DFT results

Q: What does HSE06 hybrid DFT give for Fe5Hg (space group Cmmm)?
A: The electronic density of states near the Fermi level (within about 0.2 eV) is 0.426 states/eV per atom, the electron spin polarization in an energy window around E$_{F}$ is -44.93 % and the largest atomic spin magnetic moment is 3.163 Bohr magnetons.

Task: estimate the HSE06 hybrid DFT result for Mn$_{2}$Co$_{2}$Pd$_{2}$GaAl (space group P$\bar{4}$m2).
Answer: electronic density of states near the Fermi level (within about 0.2 eV) 0.312 states/eV per atom, electron spin polarization in an energy window around E$_{F}$ -18.54 % and largest atomic spin magnetic moment 4.154 Bohr magnetons

Q: What does DFT-LDA give for PdRu$_{5}$Ge$_{3}$ (space group Amm2)?
A: The electronic density of states near the Fermi level (within about 0.2 eV) is 0.926 states/eV per atom.

Q: What does DFT (PBEsol) give for PtNi$_{7}$ (space group P$\bar{6}$m2) ((0001)-plane biaxial strain: +2.4%, cell clamped out of plane)?
A: The electronic density of states near the Fermi level (within about 0.2 eV) is 2.019 states/eV per atom, the electron spin polarization in an energy window around E$_{F}$ is -80.88 %, the largest atomic spin magnetic moment is 0.727 Bohr magnetons and the mean in-plane stress σ$_{∥}$ (positive = tensile) is 11.32 GPa.